TaMo2CN2 (Cm)
functional: r²SCAN
phonon-limited resistivity at 300 K: 24.9 μΩ cm

YScAg4 (Cmmm)
functional: GGA-PBEsol
phonon-limited resistivity at 300 K: 11.9 μΩ cm

Cu6AlGe (P-6m2)
functional: GGA-PBEsol
phonon-limited resistivity at 300 K: 6.3 μΩ cm

RuCuNiAl3 (P3m1)
functional: GGA-PBEsol
phonon-limited resistivity at 300 K: 17.3 μΩ cm

Sc2SnO (R-3m)
functional: r²SCAN
phonon-limited resistivity at 300 K: 30.4 μΩ cm

WPt2Ni (I-4m2)
functional: GGA-PBEsol
phonon-limited resistivity at 300 K: 17.1 μΩ cm

CaYCuGa (F-43m)
functional: r²SCAN
remark: doubtful
phonon-limited resistivity at 300 K: 48.1 μΩ cm

ZrAlB4 (Pmma), m/n superlattice, m = 2, n = 2
functional: r²SCAN
phonon-limited resistivity at 300 K: 15.9 μΩ cm

BaCaCu (P4/nmm), in the unit cell of BaCaZn
functional: r²SCAN
phonon-limited resistivity at 300 K: 45.9 μΩ cm

Ti2CGe MAX phase (P63/mmc), +1% biaxial strain in the (10-10) plane
functional: GGA-PBEsol
phonon-limited resistivity at 300 K: 16.8 μΩ cm
observed: unstrained Ti2CGe (211 MAX phase, P63/mmc): resistivity = 30 μΩ cm (300 K)

ZrAgCu (P-6m2)
functional: GGA-PBEsol
phonon-limited resistivity at 300 K: 27.2 μΩ cm

ScZrRuIr (F-43m)
functional: r²SCAN
phonon-limited resistivity at 300 K: 15.0 μΩ cm

V2NP (P63/mmc)
functional: GGA-PBEsol
phonon-limited resistivity at 300 K: 39.7 μΩ cm

Y3Pd2Ga (P4/mmm)
functional: r²SCAN
phonon-limited resistivity at 300 K: 23.0 μΩ cm

Pd2AuSn2 (P3m1)
functional: GGA-PBEsol
phonon-limited resistivity at 300 K: 18.4 μΩ cm

NbTa2Ge2Si4 (C222)
functional: GGA-PBEsol
phonon-limited resistivity at 300 K: 39.0 μΩ cm